Calculated properties

amorphous InGaZnO4 of low density (4.75 g/cm³), H atom (neighbours In at 1.78 Å (which has 4 O), Zn at 1.81 Å (3 O); nearest O at 2.40 and 2.72 Å) at an O vacancy holding one H (charge +1; as H on metal; the missing O was bonded to 1 In, 1 Ga and 1 Zn; nearest metals Zn at 1.8 Å, Ga at 2.2 Å, In at 2.2 Å, Ga at 3.2 Å and Zn at 3.7 Å)
functional: DFT-r2SCAN
remark: such values missed their lab check, which had only other elements; a learned potential made the glass
electric quadrupole coupling constant C_Q of the ²H nucleus: 0.047 MHz
quadrupolar asymmetry parameter ηQ: 0.66